Calculated properties

r2SCAN-D4//ωB97X-D3(BJ) predicts that the gas-phase dissociative ionization e⁻ + GaF3(NHMe2) → GaF2(NHMe2) + F⁺ + 2 e⁻ (remark: not checked against measurements) has a thermochemical threshold energy at 0 K of 23.12 eV. B2GP-PLYP-D3(BJ)//ωB97X-D3(BJ) predicts that the gas-phase ion-pair formation e⁻ + Mg(NH2)(NEt2) → Mg(NEt2)⁺ (rearranged) + NH2⁻ + e⁻ (remark: not checked against measurements) has a thermochemical threshold energy at 0 K of 9.52 eV. CCSD(T)//ωB97X-D3(BJ) gives the gas-phase dissociative ionization e⁻ + BF3(NHMe2) → BF3 + HNMe2⁺ + 2 e⁻ (remark: not checked against measurements) a thermochemical threshold energy at 0 K of 9.51 eV. PBE0-D3(BJ)//ωB97X-D3(BJ) predicts that dissociative electron ionisation of an isolated CClBrI molecule giving neutral CClI, Br⁺ and 2 outgoing electrons (remark: not checked against measurements) has a thermochemical threshold energy at 0 K of 14.33 eV. ωB97M-V//ωB97X-D3(BJ) predicts that the polar dissociation of an isolated Mo(CO)6 molecule to Mo(CO)5⁻ and CO⁺ by electron impact (remark: not checked against measurements) has a thermochemical threshold energy at 0 K of 14.01 eV. CCSD(T)//ωB97X-D3(BJ) gives the gas-phase dissociative electron attachment e⁻ + SiH2(NCMe) → SiH(NCMe) + H⁻ (NCMe: acetonitrile) (remark: not checked against measurements) a thermochemical threshold energy at 0 K of 2.44 eV. ωB97M-V//ωB97X-D3(BJ) gives the polar dissociation of an isolated Mo(C6H6)(CO)3 molecule to Mo(CO)3⁻ and C6H6⁺ by electron impact (remark: not checked against measurements) a thermochemical threshold energy at 0 K of 10.65 eV. B2GP-PLYP-D3(BJ)//ωB97X-D3(BJ) predicts that dissociative electron attachment to gas-phase AlF(OH)2 producing AlF(OH)⁻ and OH (remark: not checked against measurements) has a thermochemical threshold energy at 0 K of 3.88 eV. CCSD(T)//ωB97X-D3(BJ) gives Sb(CF3)Cl⁺ formation from gas-phase Sb(CF3)Cl2 (e⁻ + Sb(CF3)Cl2 → Sb(CF3)Cl⁺ + Cl + 2e⁻) (remark: not checked against measurements) a thermochemical threshold energy at 0 K of 12.05 eV. CCSD(T)//ωB97X-D3(BJ) predicts that the gas-phase ion-pair formation e⁻ + ZnMe(NEtMe) → ZnMe⁻ + NEtMe⁺ (rearranged) + e⁻ (remark: not checked against measurements) has a thermochemical threshold energy at 0 K of 7.62 eV. ωB97M-V//ωB97X-D3(BJ) gives the gas-phase dissociative ionization e⁻ + AlCl(NHtBu) → Al(NHtBu) + Cl⁺ + 2 e⁻ (remark: not checked against measurements) a thermochemical threshold energy at 0 K of 16.19 eV. PBE0-D3(BJ)//ωB97X-D3(BJ) gives the gas-phase ion-pair formation e⁻ + Co(EtCp)H → Co(EtCp)⁺ + H⁻ + e⁻ (remark: not checked against measurements) a thermochemical threshold energy at 0 K of 8.82 eV. r2SCAN-D4//ωB97X-D3(BJ) predicts that the gas-phase DI process e⁻ + MnH(CO)2 → 2e⁻ + MnH(CO)⁺ + CO (remark: not checked against measurements; a ground state's spin is unsure) has a thermochemical threshold energy at 0 K of 8.04 eV. r2SCAN-D4//ωB97X-D3(BJ) gives CoH⁺ formation from gas-phase CoH2 (e⁻ + CoH2 → CoH⁺ + H + 2e⁻) (remark: not checked against measurements) a thermochemical threshold energy at 0 K of 10.45 eV. CCSD(T)//ωB97X-D3(BJ) predicts that gas-phase negative ion formation via e⁻ + SnFBr2 → SnBr2⁻ + F (remark: not checked against measurements) has a thermochemical threshold energy at 0 K of 1.25 eV. r2SCAN-D4//ωB97X-D3(BJ) gives the gas-phase dissociative electron attachment e⁻ + AlMe(OiPr) → AlMe + OiPr⁻ (remark: not checked against measurements) a thermochemical threshold energy at 0 K of 1.89 eV.